First-principles data

[an optimally tuned hybrid (PBE-based)] CuAlTe2 (I-42d): short-range HFX fraction α_SR (tuned) = 25.6 %, Wannier function spread (tuning orbital) = 5.31 Å²
[vdW-DF3-opt2] BHS (R3m): volume per atom = 12.5 Å^3/atom